Computed values

formula & symmetry & method & energy of mixing ΔE$_{mix}$ (reference states: Zn$_2$SSe and Mg$_2$SSe, both in space group P$\bar{4}$m2) [meV per atom] \\
\hline
Mg3 S2 Se2 Zn1 & Fmm2 & PET-OMat-S+D3(BJ) (machine-learned potential) & 8.546 \\